DFT results

1. gas-phase dissociative ionization e⁻ + BF3(PMe3) → BF2(PMe3) + F⁺ + 2 e⁻: ωB97M-V//ωB97X-D3(BJ) (remark: not checked against measurements) 0 K thermochemical limit for the reaction 24.41 eV
2. alpha-quartz GeO₂, P_Ge, charge +1, atom: Ge with 4 O at 1.73 to 1.82 Å, 3.1 Å from the defect: HSE06 ΔSCF on r2SCAN geometries (remark: such values missed their lab check) change in germanium 2p binding energy from its perfect-crystal value 1.07 eV
3. TaSi₂ (space group P6₂22), V_Si: PBEsol + defect scattering theory (remark: not checked against measurements) average residual resistivity per at.% over crystal directions, dilute limit 44.6 μΩ cm per at.%
4. gas-phase reaction SiF3(StBu) → SiF3 + StBu: a collision-limit estimate on PBE0-D3(BJ) (remark: not checked against measurements) log10 of the upper-bound first-order rate constant (s⁻¹) in the high-pressure limit at 200 °C -23.1, log10 of the upper-bound first-order rate constant (s⁻¹) in the high-pressure limit at 300 °C -15.7, log10 of the upper-bound first-order rate constant (s⁻¹) in the high-pressure limit at 400 °C -10.5
5. fluorinated wurtzite ZnO(10-10), with 11.9 F per nm², top Zn atom (originally bonded to 4 F and 1 O) carrying 1 H (the surface has 1 F fewer), 1.34 nm² cell: r2SCAN+rVV10 (remark: a state may be metastable; the surface is metastable, as it has a lower form) Bader partial charge on the zinc atom 1.32 e, outward relaxation of the Zn atom 0.09 Å, shortest bond distance from the Zn atom to the surface 1.93 Å, number of bonds still linking the Zn atom to the surface 3
6. ordered Sc₀.₁₂₅Al₀.₈₇₅N (space group Cm), W_Al, ordered alloy, lattice site 2a, coordination shell N ×4 at avg. 1.91 Å, best-case growth for forming this defect, Δμ(W) = 0 eV, Δμ(Al) = -2.23 eV w.r.t. the pure elements: r2SCAN with HSE06 band edges (remark: the host itself is unstable; the chemical potentials are unsure; an unsure finite-size correction; not checked against measurements) defect formation energy ΔH_D,q (q = +3, E_F = E_V) -4.66 eV, defect formation energy ΔH_D,q (q = -3, E_F = E_V) 18.45 eV, defect formation energy ΔH_D,q (q = -4, E_F = E_V) 24.26 eV
7. Sb in place of one Mo atom 0.6 Å below the Si-terminated Mo3Si(110) surface, Sb relaxes off the site: rev-vdW-DF2 Sb height above the topmost atoms of the clean surface 0.95 Å, distance of Sb from the ideal lattice position 2.38 Å, Sb–Si nearest-neighbour distance 2.68 Å, Sb–Mo nearest-neighbour distance 2.91 Å, Sb Bader charge 0.02 e, maximum atomic displacement d_max in the host 0.09 Å
8. gas-phase reaction HfI4 + HF → HfFI3 + HI: PBE0-D3(BJ) ΔrH(298 K) -27.1 kJ mol⁻¹, reaction entropy at 298 K and 1 bar 24 J/(mol K)